Simulation summary

With rVV10, we obtain for trigonal Mo$_{3}$S$_{3}$Se$_{2}$Te (space group P3m1) a lattice constant a of 3.328 Å, a lattice constant c of 19.33 Å, a density of 5.995 g/cm^3 and an avg. NN distance r$_{NN}$ of 2.522 Å.
With LDA, we obtain for rhombohedral BiTlSTe (space group R3m) a calculated band gap of 0.2 eV.
With LDA, we obtain for hexagonal ordered K$_{2}$NaAs$_{0.5}$P$_{0.5}$ (space group P$\bar{6}$m2) a cell volume per atom of 29 Å³/atom.
With r2SCAN, we obtain for hexagonal RhPt$_{3}$ (space group P$\bar{6}$m2) a density of 19.10 g/cm^3, an avg. NN distance r$_{NN}$ of 2.735 Å, a lattice constant a of 2.751 Å, a lattice constant c of 9.124 Å and a ⟨d⟩ from the Rh site to its 12 NNs of 2.741 Å.